DFT results

Within r2SCAN+U+rVV10, monoclinic RbNaFe2Br8 (space group C2/m) is found to have a hole mass (along b) of 1.8 m_e, a hole mass (normal to the bc plane) of 10 m_e and a hole mass (along c) of 31 m_e.

orthorhombic Sm2Te2S (space group Cmcm) was studied in r2SCAN+rVV10, where its hole mass (along c) equals 0.29 m_e, its hole mass (along a) equals 0.48 m_e and its hole mass (along b) equals 0.67 m_e.

Within r2SCAN+rVV10, monoclinic RbIn2TaBr8 (space group P2/m) is found to have a hole mass (along c) of 0.24 m_e, a hole mass (along b) of 0.58 m_e and a hole mass (normal to the bc plane) of 10 m_e.

Within r2SCAN+U, monoclinic MnP2O7 (space group P21/c) is found to have a hole mass (at 3° from a) of 6.4 m_e, a hole mass (along b) of 28 m_e and a hole mass (at 3° from the normal to the ab plane) of 50 m_e.

tetragonal Ra2IBrF2 (space group P4mm) was studied in r2SCAN+rVV10, where its hole mass (in the ab plane) equals 1.5 m_e and its hole mass (along c) equals 15 m_e.

Within r2SCAN+U, monoclinic ScV2O6 (space group Cm) is found to have a hole mass (along b) of 6.1 m_e and a hole mass (at 11° from a) of 43 m_e.

Within r2SCAN+U+rVV10, Cs2NaCrCl6 (space group P-3m1) is found to have a hole mass (in the ab plane) of 11 m_e and a hole mass (along c) of 24 m_e.

monoclinic Cs3Ce2AgS6 (space group C2/m) was studied in r2SCAN+rVV10, where its hole mass (along [10−1]) equals 0.98 m_e, its hole mass (along b) equals 14 m_e and its hole mass (at 8° from [101]) equals 17 m_e.

Within r2SCAN+rVV10, orthorhombic Cs2Sn2O3 (space group Pnma) is found to have a hole mass (along c) of 2.5 m_e, a hole mass (along a) of 3.2 m_e and a hole mass (along b) of 6.7 m_e.

Na2S (space group Pnma) was studied in r²SCAN, where its hole mass (along a) equals 0.86 m_e, its hole mass (along c) equals 3.2 m_e and its hole mass (along b) equals 3.2 m_e.

monoclinic Na2SnTeO6 (space group P21/c) was studied in r²SCAN, where its hole mass (along b) equals 3.4 m_e, its hole mass (along c) equals 5.0 m_e and its hole mass (normal to the bc plane) equals 6.0 m_e.

Within r2SCAN+rVV10, Cs2OsO2Cl4 (space group I4/mmm) is found to have a hole mass (in the ab plane) of 1.8 m_e.